Calculated properties

RPBE//rev-vdW-DF2 predicts that the reaction TaI5(gas) + 13/12 Si3H8(gas) ⟶ TaSi2(solid) + 5/4 SiI4(gas) + 13/3 H2(gas) (remark: this method missed its lab check, putting depositions too far uphill) has an electronic reaction energy ΔEr of -1.32 eV, a ΔrG at 200 °C, pi = 1 bar for every gas of -3.04 eV, a ΔrG at 300 °C, pi = 1 bar for every gas of -3.36 eV and a ΔrG at 400 °C, pi = 1 bar for every gas of -3.69 eV.

RPBE//rev-vdW-DF2 gives the reaction MoH2Cp2(g) + 3 SiH2I2(g) → MoSi2(s) + SiI2(g) + 5 C2H2(g) + 4 H2(g) + 4 I(g) (remark: this method missed its lab check, putting depositions too far uphill) an electronic reaction energy ΔEr of 15.95 eV, a ΔrG at 200 °C, pi = 1 bar for every gas of 9.00 eV, a ΔrG at 300 °C, pi = 1 bar for every gas of 7.67 eV and a ΔrG at 400 °C, pi = 1 bar for every gas of 6.33 eV.

RPBE//rev-vdW-DF2 gives the reaction NiCp(NO)(g) + 2 SiH4(g) → NiSi2(s) + CpH(g) + H2(g) + NH3(g) + H2O(g) (remark: this method missed its lab check, putting depositions too far uphill) an electronic reaction energy ΔEr of -4.05 eV, a ΔrG at 200 °C, pi = 1 bar for every gas of -4.21 eV, a ΔrG at 300 °C, pi = 1 bar for every gas of -4.32 eV and a ΔrG at 400 °C, pi = 1 bar for every gas of -4.44 eV.

optB88-vdW//rev-vdW-DF2 predicts that the reaction MoF6(g) + 3/4 Si2Cl6(g) + 9/4 H2(g) → Mo(s) + 3/2 SiF4(g) + 9/2 HCl(g) (remark: this method missed its lab check, putting depositions too far uphill) has an electronic reaction energy ΔEr of -2.48 eV, a ΔrG at 200 °C, pi = 1 bar for every gas of -3.86 eV, a ΔrG at 300 °C, pi = 1 bar for every gas of -4.15 eV and a ΔrG at 400 °C, pi = 1 bar for every gas of -4.43 eV.